Ni7Co (space group P-6m2, #187), neutral Co-on-Ni antisite (site 3 of 3), 24 atoms/cell by r2SCAN -> N(E) within ~0.4 eV of EF 1.274 states/eV per atom, DOS spin polarization near EF -78.31 %, total spin moment per cell 22.28 Bohr magnetons, largest single-site spin moment (m_max) 2.053 Bohr magnetons
La2AsSe (space group I41/amd, #141), Sn replacing As, sublattice concentration 1/8 by LDA -> N(E) within ~0.4 eV of EF 0.353 states/eV per atom
YCoAl5 (space group P4/mmm), neutral Y vacancy, 28-atom cell by OFR2 -> N(E) within ~0.4 eV of EF 0.370 states/eV per atom
full-Heusler SnPd2Sc by PBEsol -> N(E) within ~0.4 eV of EF 0.481 states/eV per atom
AlGaPdRu (space group F-43m, #216), Zn replacing Ga, sublattice concentration 1/8 by OFR2 -> N(E) within ~0.4 eV of EF 0.322 states/eV per atom
SnSi6C2Ge5 (space group P1, #1), P replacing Ge (site 1 of 5), sublattice concentration 1/10 by HSEsol -> N(E) within ~0.4 eV of EF 0.111 states/eV per atom
MoWTaP3 (space group P-6m2, #187), Zr replacing Ta (site 1 of 2), sublattice concentration 1/6 by rev-vdW-DF2 -> N(E) within ~0.4 eV of EF 0.425 states/eV per atom
TaNb2WP4 (space group Pmm2), Ti substituting for Nb (site 2 of 2), 1 in 8 by r2SCAN+SOC -> N(E) within ~0.4 eV of EF 0.304 states/eV per atom
Ti2Zr2As4Te3Se (space group C2, #5) by N12 -> N(E) within ~0.4 eV of EF 0.256 states/eV per atom
ZnPdMgBa (space group R3m, #160), In replacing Mg, sublattice concentration 1/8 by AM05 -> N(E) within ~0.4 eV of EF 0.563 states/eV per atom
Sn2Co (space group I4/mcm, #140), Ta replacing Co, sublattice concentration 1/8 by PBEsol -> N(E) within ~0.4 eV of EF 0.568 states/eV per atom
Sc8As3Se4 (space group C2/m, #12), S replacing Se (site 1 of 3), 12.5% S-doped by PBEsol -> N(E) within ~0.4 eV of EF 0.455 states/eV per atom